Simulation summary

We ran LDA on alpha-AsS (shear strain of +3.6% between the [010] and [001] directions) and found that its conduction-band effective mass is 0.79 m_0.

When HfZr2SiO8 [P-4m2] is calculated with mBJ, the conduction-band effective mass is 0.51 m_0.